First-principles data

Ni5SiAs [P4/mmm] by LAK => D(E) averaged from about 0.2 eV below to about 0.2 eV above E_F 0.592 states/eV per atom
Cu1 O2 P1 [I4̄2d], fixed CuBO₂ cell by HSE06 => D(E) averaged from about 0.2 eV below to about 0.2 eV above E_F 0.282 states/eV per atom
P1 Pd1 Sr1 [I4₁md], -0.5% strain applied along the [100] axis by HSE06 => D(E) averaged from about 0.2 eV below to about 0.2 eV above E_F 0.345 states/eV per atom, elastic strain energy 0.172 meV/atom, stress along the uniaxial loading direction (positive for tension) -0.476 GPa
Pt3 Te2 [R32] by LDA => D(E) averaged from about 0.2 eV below to about 0.2 eV above E_F 0.313 states/eV per atom